[HSE06@PBE] WSeS, nanosheet, uniaxial ε = +2.25% along the shortest lattice translation: calculated Eg^dir = 2.040 eV
[DFT-PBE] InGaSe3, sheet, -1% uniaxial strain in its plane, at right angles to a shortest lattice vector: calculated Eg^dir = 0.427 eV